DFT results

cubic ordered W<sub>0.5</sub>Mo<sub>0.5</sub>Cr<sub>2</sub> (F-43m, No. 216); r2SCAN meta-GGA; electronic density of states at the Fermi level N(E<sub>F</sub>) 1.35 per eV per atom
tetragonal CuHg<sub>2</sub>GaSe<sub>4</sub> (I-4, No. 82); r²SCAN+rVV10; electronic density of states at the Fermi level N(E<sub>F</sub>) 0.004 per eV per atom
orthorhombic Sc<sub>5</sub>HfIr<sub>6</sub> (Immm, No. 71); r2SCAN meta-GGA; electronic density of states at the Fermi level N(E<sub>F</sub>) 0.51 per eV per atom
CaIrZn2 (Cmcm); r2SCAN meta-GGA; electronic density of states at the Fermi level N(E<sub>F</sub>) 0.45 per eV per atom